La2Ni15Cu2 (R-3m) was studied in r2SCAN with spin–orbit coupling, where its La orbital moment for magnetization along the c axis equals -0.011 μB and its local orbital moment on La for spin quantisation along the a axis equals -0.007 μB.
HfNbV4 (F-43m) was studied in r2SCAN meta-GGA, where its universal anisotropy factor A_U equals 0.06.
Within r2SCAN+rVV10 with HSE06 band edges, I4mm BaSrTi2O6(110) [perovskite (100)] on Cm InGa3N4(010) [wurtzite (11-20)] is found to have a valence-band edge of the film above that of the substrate of -0.93 eV and a conduction-band edge of the film above that of the substrate of 0.19 eV.
Cs3B6H12S4Br (P63mc) (at 300 kelvin) was studied in r2SCAN meta-GGA, where its lattice heat conductivity equals 0.37 W/m·K, its lattice contribution to thermal conductivity in the isotopically pure limit equals 0.38 W/m·K, its lattice thermal conductivity including grain-boundary scattering (100 nm grains) equals 0.34 W/m·K, its thermal diffusivity of the lattice equals 0.28 mm²/s and its heat-capacity-weighted anharmonic linewidth-to-frequency ratio in percent equals 2.2.
Within r2SCAN meta-GGA, the 193Ir Mössbauer spectrum of Ti5NbIr2 (P-4m2) is found to have an iridium quadrupole splitting Δ of -0.67 mm/s, an electric field gradient (EFG) V_zz at iridium nuclei of -4.36 ×10²¹ V/m² and a quadrupole asymmetry parameter for iridium of 0.02.
Within r2SCAN meta-GGA, the 197Au Mössbauer spectrum of Zr4AuInC2 (P-6m2) is found to have a gold quadrupole splitting Δ of -3.18 mm/s, an electric field gradient (EFG) V_zz at gold nuclei of -30.0 ×10²¹ V/m² and a quadrupole asymmetry parameter for gold of 0.00.
A neutral V_Pt center in CoPt5 (Cmmm) (2c site (0.5, 0, 0.5), under Pt-rich conditions) was studied in r2SCAN meta-GGA (remark: ends as Co on Pt's site beside a vacancy of Co), where its formation energy equals 1.00 eV.
Within r2SCAN+rVV10 with HSE06 band edges, the rhombohedral GeSb2Te4(0001)/α-GaGeTe(0001) heterojunction (remark: this method missed its lab check) is found to have a valence-band edge of the film above that of the substrate of 0.25 eV and a conduction-band edge of the film above that of the substrate of -0.42 eV.
Within r2SCAN+rVV10 shifted to the HSE06 gap, Rb2NaAmI6 (R-3m) is found to have a coefficient of direct absorption for 589 nm light of 10 per μm.
Within r2SCAN+rVV10, K2Li2PuSe4 (C2/m) is found to have an absolute value of eQV_zz/h at the lithium nucleus of 0.026 MHz and a position of the highest-frequency peak in the lithium NQR spectrum of 0.014 MHz.
La3CuSi2 (Pnma) was studied in r2SCAN meta-GGA, where its magnetic Curie temperature equals 154 K, its T_ord (mean field) equals 344 K and its Θ_CW equals 324 K.
Within r2SCAN with spin–orbit coupling, Co2Al3 (I4/mmm) is found to have a MAE density of -0.13 MJ/m³ and a MAE of -0.024 meV per magnetic atom.